HSE06 hybrid DFT run on TiMoGe in Pmm2, in the TiNbGe lattice finished: DOS within ~0.2 eV of E_F = 0.373 states/eV per atom
r2SCAN meta-GGA run on ScHfIrRh in F-43m finished: DOS within ~0.2 eV of E_F = 0.599 states/eV per atom, mean carrier speed at the Fermi energy = 5.307 10⁵ m/s, Drude plasma energy ħω_p averaged over directions = 5.625 eV, ρ_0λ averaged over transport directions = 9.587 10⁻¹⁶ Ω m²